1. BCl3(ads) on TiN(111) with oxygen termination (1 ML, next nitrogen sites) and an H:O ratio of 1:3 in the terminating layer, H being bound to O, adsorbed as the whole molecule, 1.08 per square nanometre: vdW-DF2 (remark: an idealized termination) shortest bond from adsorbate B to surface O 1.50 Å